Computed values

Crystal & Case & Method & Remark & Result \\
\hline
otherwise H-covered Si(110) & band of the Si-H stretch of SiH bonded to three Si (one mode per cell) beside the reacting site before the step SnH4(g) → SnH3* + H* (at two bonded surface atoms (bare Si and bare Si)), 1.3 nm² cell & DFT-PBEsol & not checked against measurements; rough, from few k-points & in-plane infrared intensity Ix + Iy per cell 83 km/mol \\
clean Mo(110) & band of the antisymmetric Mo-N stretch of NH bonded to two Mo and N (mixed with the skeletal bend at NH bonded to two Mo and N; Mo-N stretch of NH2 bonded to Mo and N; one mode per cell) at the reacting site after the step N2H4 → NHNH2* + H* (N2H4 dissociates at a bond to H), in-plane cell area of 1.1 nm² & DFT-PBEsol & not checked against measurements; the product may have lower forms & IR band intensity per simulation cell (electric field along the surface normal) 0.1 km/mol \\
OH-terminated α-Al2O3(0001) with 15.3 bridging OH nm⁻² & band of the bend of OH bonded to two Al (the highest in wavenumber of 3 such; one mode per cell) at the reacting site before the step O-H* + SiPh(OMe)3 → O-SiPh(OMe)2* + MeOH, in-plane cell area of 1.4 nm² & DFT-PBEsol & not checked against measurements & IR band intensity per simulation cell (electric field along the surface normal) 2.3 km/mol \\
OH-terminated amorphous InGaZnO4 (6.9 OH nm⁻²) & band of the antisymmetric Ga-C stretch of CH3 bonded to Ga (one mode per cell) at the reacting site before the step O-GaMe2* + H2O → O-GaMe(OH)* + CH4 (earlier: GaMe3 binds at O-H and loses Me as CH4), in-plane cell area of 1.2 nm² & DFT-PBEsol & not checked against measurements; one small patch, and a learned potential made the glass; noisy force constants & IR band intensity per simulation cell (electric field along the surface normal) 1.1 km/mol \\
bare Ru(0001) & band of the symmetric Ru-N stretch of N bonded to two C and two Ru (mixed with the motion of the slab's own bonds; one mode per cell) at the reacting site before the step NMe2* → MeN=CH2* + H* (earlier: NMe2 is adsorbed alone), 1.0 nm² cell & DFT-PBEsol & not checked against measurements & IR band intensity per simulation cell (electric field along the surface normal) 1.3 km/mol \\
bare Ir(111) & band of the Ir-H stretch of IrH bonded to 9 Ir (one mode per cell) at the reacting site before the step Cl* + H* → HCl (earlier: HCl dissociates at a bond to H), 1.0 nm² cell & DFT-PBEsol & not checked against measurements & IR band intensity per simulation cell (electric field along the surface normal) 0.2 km/mol \\
hydroxylated (0001)-oriented wurtzite ZnO surface with 5.6 × 10¹⁴ bridging OH/cm² & band of the Zn-O stretch of OH bonded to Hf and Zn (mixed with the Zn-O stretch of O bonded to Hf and Zn; one mode per cell) at the reacting site after the step O-H* + HfCl4 → O-HfCl3* + HCl, in-plane cell area of 1.1 nm² & rev-vdW-DF2 & not checked against measurements; the slab has an unscreened polarization field; the product may have lower forms & IR band intensity per simulation cell (electric field along the surface normal) 1.3 km/mol \\
hydroxylated hexagonal La2O3(0001), with 10.0 OH per nm² & band of the Hf-O stretch of O bonded to Hf and three La (mixed with the La-O stretch of O bonded to Hf and three La; one mode per cell) at the reacting site after the step O-H* + HfCl4 → O-HfCl3* + HCl, 1.2 nm² cell & DFT-PBEsol & not checked against measurements; one of several forms of this termination; the product may have lower forms & IR band intensity per simulation cell (electric field along the surface normal) 86 km/mol \\
β-Si3N4(0001) covered with NH2 (6.0 nm⁻²) and NH (6.0 nm⁻²) & band of the antisymmetric N-H stretch of weakly hydrogen-bonded NH2 bonded to Si (one mode per cell) at the reacting site after the step N-H* + N-Hf(NH2)3* → (N)2Hf(NH2)2* + NH3 (earlier: HfCl4 binds at N-H and loses Cl as HCl, then NH3 replaces the grafted group's Cl with NH2, releasing HCl (three times)), in-plane cell area of 1.5 nm² & DFT-PBEsol & not checked against measurements; the product may have lower forms; rough, from few k-points & in-plane infrared intensity Ix + Iy per cell 54 km/mol \\
Si0.5Ge0.5(100) in which the dimer Si carries OH and the dimer Ge carries H, alternating sides along the row & band of the Ge-H stretch of GeH bonded to Ge and two Si (one mode per cell) at the reacting site after the step O-H* + Hf(NMe2)4 → O-Hf(NMe2)3* + HNMe2, in-plane cell area of 1.2 nm² & rev-vdW-DF2 & not checked against measurements; one random arrangement of the alloy; the product may have lower forms & IR band intensity per simulation cell (electric field along the surface normal) 31 km/mol \\
OH-terminated amorphous SiO2 (4.1 OH nm⁻²) & band of the Mo-O stretch of O bonded to Mo (one mode per cell) at the reacting site after the step O-H* + O-MoOCl3* → (O)2MoOCl2* + HCl (earlier: MoOCl4 binds at O-H and loses Cl as HCl), in-plane cell area of 1.5 nm² & DFT-PBEsol & not checked against measurements; one small patch, and a learned potential made the glass; another conformer than in r2SCAN+rVV10; the product may have lower forms & IR band intensity per simulation cell (electric field along the surface normal) 0.4 km/mol \\
ZB ZnS(110) at a coverage of 1 H2S per top-layer Zn (2/3 as H2S*, 1/3 as SH* + H*) & band of the rock of CH3 bonded to Si (the highest in wavenumber of 3 such; 3 modes per cell) at the reacting site after the step S-H* + SiMe3(NMe2) → S-SiMe3* + HNMe2, in-plane cell area of 1.2 nm² & DFT-PBEsol & not checked against measurements; the product may have lower forms; rough, from few k-points & in-plane infrared intensity Ix + Iy per cell 360 km/mol \\